DFT results

* HCOOH(ads) → CHOH(ads) + O(ads) on Mo(110) at a PF3 precoverage of 3.6 nm⁻², 1.12 nm² cell: harmonic transition-state theory on r2SCAN+rVV10//rev-vdW-DF2 (remark: the same calculation in rev-vdW-DF2 missed its lab check on clean surfaces' barriers; any barrier to entering the layer is left out) log10 of the reaction probability per collision from the gas (300 °C, if the layer doesn't block it) 0.0
* bond scission NH3(a) → NH2(a) + H(a) on Ru(10-15) with an ethylbenzene adlayer of 1.8 molecules/nm², 1.69 nm² cell, PhEt: ethylbenzene: harmonic transition-state theory on rev-vdW-DF2 (remark: this method missed its lab check on clean surfaces' barriers; any barrier to entering the layer is left out) log10 of the reaction probability per collision from the gas (300 °C, if the layer doesn't block it) -1.8